| compound | space group | method | volume [A^3/atom] |
|---|---|---|---|
| TiW3 | P2/m, no. 10 | rMS-RPBEl | 16 |